Simulation summary

Task: estimate the r²SCAN result for the TiN(111)/Cu(111) contact (Ti-terminated rock-salt TiN, fcc Cu) (written bottom/top, 9:13 surface unit cells matched, mismatch strain up to 0.8%, each crystal twisted by 14° from the previous one (close-packed rows)) (remark: an idealized interface).
Answer: net Bader charge of the lower TiN layer normalised by area 6.2 e/nm² and top Cu net Bader charge per unit interface area -6.2 e/nm²

Q: What does r2SCAN ΔSCF on r2SCAN+rVV10 geometries give for a Ga atom (in C2H7GaN; bonded to N and C, and to 2 N of the surface) of the adsorbed product of the step N-GaEt2* + NH3 → N-GaEt(NH2)* + C2H6 (earlier: GaEt3 binds at N-H and loses Et as C2H6) on β-Si3N4 (0001) with surface densities of 6.0 nm⁻² for NH2 and 6.0 nm⁻² for NH (θ = 0.67 nm⁻²) (remark: its lab check passed, but had no case like this; its calibration, in a metal, may not carry over; the product may have lower forms)?
A: The binding energy Eb of the gallium 2p3/2 level with respect to the vacuum level of the surface without adsorbates (calibrated to one measured line) is 1120.68 eV.

Task: estimate the optB88-vdW//rev-vdW-DF2 result for the reaction Al3Sc(s) + AlCl3(g) → ScCl3(s) + 4 Al(s) (remark: this method missed its lab check, putting depositions too far uphill).
Answer: ΔE_rxn (electronic) -1.89 eV, reaction free energy at 200 °C with each gas at 1 bar -1.06 eV, reaction free energy at 300 °C with each gas at 1 bar -0.90 eV and reaction free energy at 400 °C with each gas at 1 bar -0.74 eV

Q: What does harmonic transition-state theory on rev-vdW-DF2 give for the reaction MoO2(HBr)(NH)* → MoO2(NH)* + HBr* on Mo/N-terminated β-Mo2N(001) (remark: this method missed its lab check on barriers; only an estimate, as no saddle converged)?
A: The log10 of the rate constant of the forward reaction in s⁻¹ at 200 °C is 7.3, the log10 of the rate constant of the forward reaction in s⁻¹ at 300 °C is 8.3, the log10 of the rate constant of the forward reaction in s⁻¹ at 400 °C is 9.0 and the log10 of the backward rate constant in site⁻¹ s⁻¹ at 300 °C and unit coverages is 6.3.

Q: What does binary-encounter-Bethe (BEB) theory on Hartree-Fock orbitals with an ωB97M-V threshold give for gaseous AlH(SMe) (name: hydrido(methanethiolato)aluminium) (remark: not checked against measurements)?
A: The σ_ion (total, electron impact, 8 eV) is 0.0918 Å², the σ_ion (total, electron impact, 10 eV) is 0.581 Å², the σ_ion (total, electron impact, 12 eV) is 1.47 Å², the σ_ion (total, electron impact, 15 eV) is 3.05 Å², the σ_ion (total, electron impact, 20 eV) is 5.64 Å² and the σ_ion (total, electron impact, 30 eV) is 8.73 Å².

Task: estimate the r2SCAN+rVV10 result for a free-standing HfO2 slab (parent phase: polar orthorhombic Pca21, orientation: (001), cation layers: 3) (c as the polar axis, unpassivated) (remark: not checked against measurements; it may have no barrier to the lower form; only metastable).
Answer: mean metal–ligand bond distance ⟨d⟩ in metal layer 1 numbered from the positive polar face 2.020 angstrom, mean metal–ligand bond distance ⟨d⟩ in metal layer 2 numbered from the positive polar face 2.096 angstrom and mean metal–ligand bond distance ⟨d⟩ in metal layer 3 numbered from the positive polar face 2.071 angstrom

Task: estimate the optB88-vdW//rev-vdW-DF2 result for SiHF3* ⟶ SiHF2* + F* at the Ni-terminated (100) facet of δ-phase Ni2Si (lattice constants b < a < c) (remark: not checked against measurements).
Answer: reaction energy for separately adsorbed reactants and products 0.21 eV

Task: estimate the r2SCAN+rVV10 result for one triplet O2 molecule in amorphous HfSiO4 (at one cell's bottleneck, in a ring of 3 Hf, 4 Si and 7 O atoms, centred 1.88 Å from the nearest atom of the undisturbed glass, closest contact O to O 2.37 Å) (remark: not checked against measurements; a learned potential made the glass; bonds of the glass change; the search can miss sites where the gas takes an electron or reacts; the energy may include a settling of the glass).
Answer: energy barrier for permeation from the gas phase to the highest saddle point on the most favourable path through the glass 1.40 eV, bottleneck energy of the easiest diffusion path through the glass, relative to the most stable site 1.56 eV and zero-point energy (ZPE) correction to the energy barrier for permeation 0.05 eV

Q: What does r2SCAN on HSE06 geometries give for an arsenic-on-aluminum substitution (As_{Al}) in AlN (charge -1, spin 1/2, about Cs symmetry, nucleus: Al with 4 N at 1.87 to 1.88 Å, 3.2 Å from the atom with the most spin, mean of 2 alike) (remark: this charge is never the stable one; the isotropic part lacks core polarization)?
A: The a_iso(²⁷Al) is 5.55 MHz and the ²⁷Al anisotropic hyperfine constant b (A∥ = a + 2b) is 0.60 MHz.

Q: What does r2SCAN+rVV10 give for layered h-Al0.75Sc0.25N (constrained flat) doped with 2.08 cat.% Mg and with O on 2.08% of the anion sites (unstressed, disorder represented by a single Al35Sc12MgN47O quasirandom cell) (remark: not checked against measurements)?
A: The total energy relative to the wurtzite structure is 111.9 meV per formula unit.

Task: estimate the r2SCAN+rVV10 result for an N atom (bonded to 2 N, and to Rh of the surface) of intact adsorbed benzotriazole on Rh(111) (clean surface) (θ = 1.01 nm⁻²).
Answer: shortest N–N bond length 1.38 angstrom, length of the longest nitrogen–nitrogen bond 1.50 angstrom, N(adsorbate)-Rh(surface) bond distance 2.05 angstrom and Δz above the uppermost heavy atom of the adsorbate-free surface 2.0 angstrom

Q: What does r2SCAN+rVV10 give for the reaction O-GaMe2* + H2O + H2O → O-GaMe(OH)* + CH4 + H2O (co-reactant's ligand exchange; following O-H* + GaMe3 → O-GaMe2* + CH4; the grafted Ga is bonded to one O and one OH of the surface) on silanol-terminated SiO2(101) in the α-cristobalite structure, αOH = 4.9 OH/nm² (single silanols only) (slab model with a 1.63 nm² lateral cell)?
A: The ZPE(TS) − ZPE(adsorbed state) is -0.15 eV, the difference in zero-point energy between the transition state and the separated reactants is 0.09 eV, the zero-point correction to the co-adsorption energy of both molecules before reaction is 0.24 eV and the difference in zero-point energy between the separated products and the separated reactants (products minus reactants) is 0.03 eV.

Q: What does harmonic transition-state theory on rev-vdW-DF2 give for the reaction SiHI2* → SiI2* + H* on Si-terminated tetragonal MoSi2(112) (remark: this method missed its lab check on barriers)?
A: The log10 of the rate constant of the forward reaction in s⁻¹ at 200 °C is 7.3, the log10 of the rate constant of the forward reaction in s⁻¹ at 300 °C is 8.1 and the log10 of the rate constant of the forward reaction in s⁻¹ at 400 °C is 8.8.

Q: What does RPBE on r2SCAN geometries give for the SESF on the (111) plane of Ir3Ta (space group Pm-3m) (two neighbouring planes each slipped by 1/3[-1-12]) (remark: the same calculation in r2SCAN missed its lab check)?
A: The fault energy per unit area is 54.0 mJ/m².

Task: estimate the ωB97M-V without VV10//ωB97X-D3(BJ) result for gaseous SiF3(OAc) (name: (acetato)trifluorosilane) (remark: not checked against measurements).
Answer: orientationally averaged static electronic polarizability 7.69 Å3

Q: What does PBEsol on rescaled r2SCAN geometries give for brittle cleavage parallel to the (0001) crystallographic plane of MoP (space group P-6m2) (WC prototype, cleaved along a stepped path in a 3.24 Å by 5.60 Å cell) (remark: not checked against measurements)?
A: The relaxed cleavage energy (sum over both faces, most stable structure found in r2SCAN) is 5.51 J m-2.

Q: What does harmonic transition-state theory on optB88-vdW//rev-vdW-DF2 give for the reaction Ru(C2H5)Cp(CO)* → RuCp(CO)* + C2H5* on Ru(10-15) (remark: the same calculation in rev-vdW-DF2 missed its lab check on barriers; the barrier may be far too high, as the path may not begin at the reactant's lowest pose)?
A: The log10 of the rate constant of the forward reaction in s⁻¹ at 200 °C is 6.9, the log10 of the rate constant of the forward reaction in s⁻¹ at 300 °C is 8.1, the log10 of the rate constant of the forward reaction in s⁻¹ at 400 °C is 9.0 and the log10 of the backward rate constant in site⁻¹ s⁻¹ at 300 °C and unit coverages is 2.6.

Q: What does B2GP-PLYP-D3(BJ)//ωB97X-D3(BJ) give for the gas-phase dissociative electron attachment e⁻ + MoCpH → MoH + Cp⁻ (remark: not checked against measurements; a ground state's spin is unsure)?
A: The thermochemical threshold at 0 K is 1.51 eV.

Task: estimate the binary-encounter-Bethe (BEB) theory on Hartree-Fock orbitals with an ωB97M-V threshold result for gaseous Mo(NtBu)(OH) (name: (tert-butylimido)(hydroxo)molybdenum) (remark: not checked against measurements; Hartree-Fock's electronic state may differ from DFT's).
Answer: σ_ion (total, electron impact, 50 eV) 17.6 Å², σ_ion (total, electron impact, 70 eV) 18.8 Å², σ_ion (total, electron impact, 100 eV) 18.5 Å², σ_ion (total, electron impact, 200 eV) 15.0 Å², σ_ion (total, electron impact, 500 eV) 8.91 Å² and σ_ion (total, electron impact, 1000 eV) 5.44 Å²

Task: estimate the ωB97X-D3(BJ) result for gaseous SeMeBr (name: bromo(methyl)selenium).
Answer: zero-point energy 1.049 eV, lowest normal-mode frequency (harmonic) 178 cm-1 and highest harmonic vibrational frequency 3200 cm-1

Q: What does HSE06 on r2SCAN geometries give for an In atom (neighbours O at 2.09, 2.12, 2.19, 2.28 and 2.32 Å; nearest metal Zn at 2.91 Å; 2.0 Å from the defect) at an O vacancy (charge +1; the missing O was bonded to 2 In and 1 Zn; nearest metals In at 1.9 Å, In at 2.0 Å, Zn at 2.1 Å, Zn at 3.4 Å and Zn at 3.4 Å) in amorphous In-Zn oxide (In:Zn = 1:1) (remark: not checked against measurements; a learned potential made the glass; it may ionize in a larger cell; this method's Ga and In couplings were 30 to 70% too small in two measured radicals; the isotropic part lacks core polarization; this form is never the stable one in HSE06)?
A: The ¹¹⁵In isotropic hyperfine coupling constant is 658 MHz, the smallest-magnitude eigenvalue of the In-115 hyperfine matrix is 628 MHz, the ¹¹⁵In HFCC (intermediate-magnitude principal component) is 632 MHz and the ¹¹⁵In HFCC (largest-magnitude principal component) is 713 MHz.

Task: estimate the HSE06 on r2SCAN geometries result for a Zn atom (bonded to 4 O; 3.40 Å from the defect) at an O vacancy (charge 0; the missing O was bonded to 1 In, 1 Ga and 1 Zn; nearest metals Ga at 1.5 Å, In at 1.7 Å, Zn at 2.3 Å, In at 3.2 Å and Zn at 3.4 Å) in amorphous mixed oxide of indium, gallium and zinc in the atomic proportions 4:2:3 (remark: such values missed their lab check; a learned potential made the glass).
Answer: nuclear quadrupole coupling constant C_Q of ⁶⁷Zn -22.6 MHz

Q: What does HSE give for an interstitial hydrogen atom (H_{i}) in alpha-Al2O3 (space group R-3c) (charge 0, spin 1/2, about S6 symmetry, nucleus: O with 4 Al at 1.86 to 1.97 Å, 4.64 Å from the atom with the most spin, mean of 6 alike) (remark: this charge is never the stable one)?
A: The isotropic hyperfine interaction with the oxygen-17 nucleus is -1.49 MHz, the A_dip(¹⁷O) (A∥ = A_iso + 2A_dip) is -0.30 MHz, the ¹⁷O quadrupole coupling constant is 2.34 MHz, the η is 0.51, the site spin magnetisation (Voronoi-cell integration) is 0.002 electrons and the PAW-sphere p spin population of the atom is 0.001 electrons.

Q: What does HSE06 on r2SCAN+rVV10 geometries give for wurtzite AlN with Gd on 8.33% of the cation sites ((0001) film at +2% biaxial strain, one quasi-random Al44Gd4N48 cell, lowest unconstrained path found for polarization reversal in 48 formula units) (remark: not checked against measurements)?
A: The polarisation switching barrier is 64.2 meV per formula unit.

Task: estimate the ωB97M-V//ωB97X-D3(BJ) result for the product complex of the gas-phase reaction Hf(CH3O)(MeCp)2(CH3) + Si(NH2)4 → Hf(NHSi(NH2)3)(MeCp)2(CH3) + CH3OH (singlet; second reactant: a molecular model of an amino group; surface modeled: silicon nitride) (remark: not checked against measurements).
Answer: H(298 K) − ΣH(free reactants, 298 K) 20.6 kJ mol⁻¹

Task: estimate the PBE0-D3(BJ)//ωB97X-D3(BJ) result for gaseous Ru(allyl)I(CO)3 (name: (allyl)tricarbonyliodoruthenium) (remark: not checked against measurements; probably a little low, as the bonds to iodine come out too short).
Answer: electron affinity at the fixed neutral geometry 0.28 eV and VDE of the anion after isomerisation 2.72 eV

Q: What does LDA on r2SCAN+rVV10 geometries give for an orthorhombic (Pca2_1) Hf0.5Zr0.5O2(001) ferroelectric capacitor with Al(110) electrodes at zero bias (film thickness 8 cation planes, chemically ordered alloy, face-centered cubic aluminum strained in-plane to match the film, atomically sharp interfaces, single-domain state, P measured from cubic fluorite) (remark: the same calculation in HSE06 missed its lab check; the electrode is strained by up to 6.9%; an electrode reconstructed)?
A: The electron Schottky barrier height with polarization pointing away from the interface is 0.77 eV, the EC − EF at the interface that the polarisation points towards is 1.08 eV, the hole injection barrier at the electrode from which the polarization points away is 3.23 eV and the hole Schottky barrier height with polarization pointing toward the interface is 2.92 eV.

Q: What does r²SCAN give for interstitial O at the (211) TB in C11b-type WSi2 (most favorable segregation site, 1 solute per 0.85 nm²)?
A: The closest O-Si separation at the solute atom is 1.65 angstrom, the closest O-W separation at the solute atom is 2.03 angstrom, the atoms-in-molecules (AIM) charge of the O solute atom is -1.71 e and the volume of the Voronoi polyhedron around the O solute is 10.7 Å3.

Q: What does transition-state theory with Eckart tunneling on r2SCAN-D4//ωB97X-D3(BJ) give for the gas-phase abstraction Ir(acac)(CO)2 + CH3 → Ir(CH3C(O)CHC(CH2)O)(CO)2 + CH4 (acac: acetylacetonate) (remark: not checked against measurements)?
A: The log10 of the high-pressure-limit rate constant (cm³ molecule⁻¹ s⁻¹) at 100 °C is -15.3, the log10 of the high-pressure-limit rate constant (cm³ molecule⁻¹ s⁻¹) at 200 °C is -14.9, the log10 of the high-pressure-limit rate constant (cm³ molecule⁻¹ s⁻¹) at 300 °C is -14.5 and the log10 of the high-pressure-limit rate constant (cm³ molecule⁻¹ s⁻¹) at 400 °C is -14.3.

Task: estimate the PBE0-D3(BJ)//ωB97X-D3(BJ) result for the gas-phase bond fission of MoCl3(NH2) yielding MoCl2(NH2) + Cl (remark: not checked against measurements).
Answer: bond strength (BDE, 0 K) 3.38 eV

Task: estimate the GGA-PBEsol result for the band of the O-H stretch of OH bonded to Si (4 modes per cell) on Si0.5Ge0.5(100), with OH on each dimer's Si and H on its Ge, on alternate sides of the row (computational cell 1.2 nm² in area) (remark: one random arrangement of the alloy).
Answer: mean bond length ⟨r⟩ of the stretching bonds 0.973 angstrom

Task: estimate the PBE0-D3(BJ) result for the gas-phase reaction Rh2Cl2(PF3)4 → Rh2Cl2(PF3)3 + PF3 (remark: not checked against measurements).
Answer: molar reaction enthalpy at 298 K 212.0 kJ mol⁻¹ and ΔS_rxn (298 K, 1 bar) 177 J/(mol K)